Simulation summary

4H-SiC(000-1), with one H on each top C atom, after adsorbing 2.0 HCl per nm², 0.98 nm² cell
functional: r²SCAN+rVV10
remark: a rebuilt layer, which a real surface needn't reach; from a provisional projection; on the hexagonally stacked one of this polytype's two terraces
mean Cl-Si ICOHP (added Cl bonded to 1 Si): -6.89 eV
mean Cl-Si bond order ICOBI (added Cl bonded to 1 Si): 0.81